{"compound": "In3 Ta1 Zr12", "space_group": "P4/mmm, No. 123", "method": "r2SCAN", "interband contribution to ε2 at 3 eV": 14, "interband contribution to ε2 at 5 eV": 7.3}
{"compound": "Ag1 Al2 Si1 Sr1", "space_group": "Imm2, No. 44", "method": "r2SCAN", "interband contribution to ε2 at 3 eV": 19, "interband contribution to ε2 at 5 eV": 5.4}
{"compound": "Cr3 Ir1 V4", "space_group": "P4/mmm, No. 123", "method": "r2SCAN", "interband contribution to ε2 at 3 eV": 30, "interband contribution to ε2 at 5 eV": 9.4}
{"compound": "Bi1 Sc2 Se1", "space_group": "R-3m, No. 166", "method": "r2SCAN", "interband contribution to ε2 at 3 eV": 11, "interband contribution to ε2 at 5 eV": 8.9}
{"compound": "Al2 Ru2 Sc1", "space_group": "P4/mbm, No. 127", "method": "r2SCAN", "interband contribution to ε2 at 3 eV": 15, "interband contribution to ε2 at 5 eV": 7.5}
{"compound": "Ga3 Rh1 Ru2", "space_group": "P4/mmm, No. 123", "method": "r2SCAN", "interband contribution to ε2 at 0.5 eV": 44, "interband contribution to ε2 at 0.75 eV": 22, "interband contribution to ε2 at 1 eV": 13, "interband contribution to ε2 at 1.25 eV": 10, "interband contribution to ε2 at 1.5 eV": 9.0, "interband contribution to ε2 at 2 eV": 9.4}
{"compound": "Cu3 Fe1 Ni4", "space_group": "I4/mmm, No. 139", "method": "r2SCAN", "interband contribution to ε2 at 3 eV": 11, "interband contribution to ε2 at 5 eV": 5.8}
{"compound": "Ru2 Si1 Sn1", "space_group": "P4/mmm, No. 123", "method": "r2SCAN", "interband contribution to ε2 at 3 eV": 14, "interband contribution to ε2 at 5 eV": 8.6}
{"compound": "Pt1 S2 Te3 Y6", "space_group": "C2/m, No. 12", "method": "r²SCAN+rVV10", "interband contribution to ε2 at 3 eV": 6.0, "interband contribution to ε2 at 5 eV": 9.2}
{"compound": "Ga1 Mn6 N2 Ni1", "space_group": "Fm-3m, No. 225", "method": "r2SCAN", "interband contribution to ε2 at 3 eV": 13, "interband contribution to ε2 at 5 eV": 9.0}
{"compound": "Ir1 Mg1 Ni1 Sc1", "space_group": "F-43m, No. 216", "method": "r2SCAN", "interband contribution to ε2 at 3 eV": 8.6, "interband contribution to ε2 at 5 eV": 11}
{"compound": "Ga1 Pt2 Sc6", "space_group": "Immm, No. 71", "method": "r2SCAN", "interband contribution to ε2 at 3 eV": 11, "interband contribution to ε2 at 5 eV": 8.8}
{"compound": "Ba1 Cu1 Sr1 Te3", "space_group": "Cmcm, No. 63", "method": "r²SCAN+rVV10", "interband contribution to ε2 at 3 eV": 1.6, "interband contribution to ε2 at 5 eV": 7.3}
{"compound": "Co1 Cu1 Ni4", "space_group": "P4/mmm, No. 123", "method": "r2SCAN", "interband contribution to ε2 at 3 eV": 12, "interband contribution to ε2 at 5 eV": 4.2}
{"compound": "filled skutterudite PrRu4P12", "method": "r2SCAN", "interband contribution to ε2 at 0.5 eV": 8.6, "interband contribution to ε2 at 0.75 eV": 13, "interband contribution to ε2 at 1 eV": 6.0, "interband contribution to ε2 at 1.25 eV": 5.0, "interband contribution to ε2 at 1.5 eV": 4.3, "interband contribution to ε2 at 2 eV": 11}
{"compound": "Au2 Br7 Tl3", "space_group": "I4/mmm, No. 139", "method": "r²SCAN+rVV10", "interband contribution to ε2 at 3 eV": 1.7, "interband contribution to ε2 at 5 eV": 7.2}
{"compound": "Al1 Au2 Zr3", "space_group": "P4/mmm, No. 123", "method": "r2SCAN", "interband contribution to ε2 at 0.5 eV": 67, "interband contribution to ε2 at 0.75 eV": 39, "interband contribution to ε2 at 1 eV": 33, "interband contribution to ε2 at 1.25 eV": 29, "interband contribution to ε2 at 1.5 eV": 22, "interband contribution to ε2 at 2 eV": 17}
{"compound": "C1 In2 P1 Zr4", "space_group": "P-3m1, No. 164", "method": "r2SCAN", "interband contribution to ε2 at 3 eV": 12, "interband contribution to ε2 at 5 eV": 9.6}
{"compound": "Ba2 Ge5 Zn3", "space_group": "Ibam, No. 72", "method": "r2SCAN", "interband contribution to ε2 at 0.5 eV": 70, "interband contribution to ε2 at 0.75 eV": 38, "interband contribution to ε2 at 1 eV": 29, "interband contribution to ε2 at 1.25 eV": 21, "interband contribution to ε2 at 1.5 eV": 17, "interband contribution to ε2 at 2 eV": 19}
{"compound": "Ir1 Rh1 Sn1 Zn1", "space_group": "F-43m, No. 216", "method": "r2SCAN", "interband contribution to ε2 at 3 eV": 12, "interband contribution to ε2 at 5 eV": 5.6}
{"compound": "Y3Mg3Rh2Pt", "space_group": "P-62m", "method": "r2SCAN", "interband contribution to ε2 at 0.5 eV": 62, "interband contribution to ε2 at 0.75 eV": 49, "interband contribution to ε2 at 1 eV": 42, "interband contribution to ε2 at 1.25 eV": 42, "interband contribution to ε2 at 1.5 eV": 24, "interband contribution to ε2 at 2 eV": 17}
{"compound": "C1 N1 Ni6 Zn2", "space_group": "P4/mmm, No. 123", "method": "r2SCAN", "interband contribution to ε2 at 3 eV": 6.1, "interband contribution to ε2 at 5 eV": 9.8}
{"compound": "Ca3 La1 Te4", "space_group": "I4/mmm, No. 139", "method": "r²SCAN+rVV10", "interband contribution to ε2 at 0.5 eV": 0.18, "interband contribution to ε2 at 0.75 eV": 0.56, "interband contribution to ε2 at 1 eV": 0.81, "interband contribution to ε2 at 1.25 eV": 0.97, "interband contribution to ε2 at 1.5 eV": 1.3, "interband contribution to ε2 at 2 eV": 0.45}
{"compound": "La3Te2S", "space_group": "P-3m1", "method": "r²SCAN+rVV10", "interband contribution to ε2 at 3 eV": 3.1, "interband contribution to ε2 at 5 eV": 8.2}